Computed values

compound; space group; case; experiment; theory; result
tetragonal Sn₂CdPbSb₄; I4̄, no. 82; -; -; LDA; density of electronic states g(E) within roughly 0.2 eV on either side of the Fermi level 0.454 states/eV per atom
trigonal TiNb₂TaN₄; P3m1, no. 156; on the lattice of TaNb2VN4; -; r²SCAN; density of electronic states g(E) within roughly 0.2 eV on either side of the Fermi level 0.312 states/eV per atom
hexagonal Pt₃W; P6₃/mmc, no. 194; -; -; r²SCAN+rVV10; density of electronic states g(E) within roughly 0.2 eV on either side of the Fermi level 0.556 states/eV per atom
tetragonal Fe₅W₃; P4/mmm, no. 123; -; -; LDA; "density of electronic states g(E) within roughly 0.2 eV on either side of the Fermi level 1.034 states/eV per atom; spin polarisation of the electronic states near the Fermi level -6.16 %; largest local magnetic moment (spin contribution) 1.732 μB"
orthorhombic SrBa₂SiCl₂; Immm, no. 71; -; -; rVV10; "density of electronic states g(E) within roughly 0.2 eV on either side of the Fermi level 0.283 states/eV per atom; isotropic shear modulus μ (Hill approximation) 13.49 GPa; polycrystalline Young's modulus (Hill) 34.35 GPa; Poisson's ratio (Hill) 0.273; longitudinal wave velocity of the polycrystalline aggregate 3.390 km s⁻¹; transverse elastic wave velocity in the polycrystal 1.893 km s⁻¹"
orthorhombic FeTiO₃; Amm2, no. 38; -; FeTiO3 (ilmenite, R-3): ordered moment 4 μB (for Fe); BLYP; "density of electronic states g(E) within roughly 0.2 eV on either side of the Fermi level 0.392 states/eV per atom; spin polarisation of the electronic states near the Fermi level -99.79 %; largest local magnetic moment (spin contribution) 3.557 μB"
cubic GaCuZr₆; Pm3̄, no. 200; -; -; HSE; density of electronic states g(E) within roughly 0.2 eV on either side of the Fermi level 0.833 states/eV per atom
tetragonal CuNiTi; I4mm, no. 107; -; -; AM05+SOC; density of electronic states g(E) within roughly 0.2 eV on either side of the Fermi level 0.497 states/eV per atom